Calculated properties

[DFT (r2SCAN)] Al1 Co5 Ta2 (C222): DOS near EF (about ±0.4 eV) = 0.658 states/eV per atom, spin polarization P close to the Fermi level = -38.83 %, highest phonon frequency at q = 0 for the cell used in the calculation = 380.2 cm⁻¹, highest spin moment of any atom = 1.540 Bohr magnetons, energy of mixing ΔE_mix (reference states: TaAl3 and TaCo3, both in space group I4/mmm) = -20.02 meV/atom
[r²SCAN+SOC] Al3 C3 Ta5 Zr1 (Cm): DOS near EF (about ±0.4 eV) = 0.262 states/eV per atom, energy of mixing ΔE_mix (reference states: Zr2AlC and Ta2AlC, both in space group R3m) = -12.65 meV/atom
[DFT-PBEsol] Cu3 Fe2 In1 S6 (C2) (remark: not the ground state): DOS near EF (about ±0.4 eV) = 0.654 states/eV per atom, spin polarization P close to the Fermi level = -21.61 %, highest spin moment of any atom = 2.834 Bohr magnetons
[hybrid DFT (HSE06)] Bi2 Ca1 In1 (C2/m): DOS near EF (about ±0.4 eV) = 0.391 states/eV per atom
[rVV10] Sn3 Te8 Zr1 (R-3m): DOS near EF (about ±0.4 eV) = 0.707 states/eV per atom, c11 = 48.63 GPa, c12 = 29.09 GPa, c13 = 25.59 GPa, c33 = 50.26 GPa, c44 = -0.66 GPa
[HISS] C3 Ga2 Sc1 Zr6 (C2/m): DOS near EF (about ±0.4 eV) = 0.486 states/eV per atom
[DFT-PBEsol] Fe2 Ga1 Pt2 (C2/m): DOS near EF (about ±0.4 eV) = 0.761 states/eV per atom, spin polarization P close to the Fermi level = -43.94 %, highest phonon frequency at q = 0 for the cell used in the calculation = 239.2 cm⁻¹, highest spin moment of any atom = 2.684 Bohr magnetons
[DFT-PBEsol] Ag4 Hf4 Sc3 Y1 (Cm): DOS near EF (about ±0.4 eV) = 0.865 states/eV per atom, G_VRH = 36.69 GPa, Young's modulus (Voigt–Reuss–Hill average) = 97.13 GPa, highest phonon frequency at q = 0 for the cell used in the calculation = 233.4 cm⁻¹, energy of mixing ΔE_mix (reference states: ScHfAg and YHfAg, both in space group Cmcm) = 6.885 meV/atom, ν_VRH = 0.324